- diamond (C), Gd_C: DFT (r2SCAN) (remark: this charge state isn't settled) Q_Bader(Gd), q = +1 1.53 e
- HfZrO4 (Cmmm, #65), Gd_Zr: DFT (r2SCAN) Q_Bader(Gd), q = -1 2.22 e
- 2H-WS2 (P6_3/mmc, #194), Gd_W: r²SCAN+rVV10 Q_Bader(Gd), q = -2 1.56 e, Q_Bader(Gd), q = -3 1.53 e
- rutile TiO2, Gd_Ti: DFT (r2SCAN) Q_Bader(Gd), q = +1 2.23 e, Q_Bader(Gd), q = -1 2.20 e
- 3C-SiC (F-43m), Gd on Si's site: DFT (r2SCAN) Q_Bader(Gd), q = 0 1.66 e, Q_Bader(Gd), q = -1 1.63 e